Calculated properties

the RPA on formation and cohesion (on PBEsol's orbitals) run on MgB2C2 (space group Pnnm, No. 58) finished: RPA cohesive energy = 5.49 eV/atom, formation energy E_f at the RPA level = -0.24 eV/atom
r²SCAN with independent particles and HSE06's gap, where absorption reaches 1 per μm run on Tl3BSe3 (space group P2_1/m, No. 11), gap: HSE06, wavelength: 589, thickness: 500 (remark: by direct transitions alone, 0.60 eV above the indirect gap) finished: photon energy at α = 1 × 10⁴ cm⁻¹ = 2.10 eV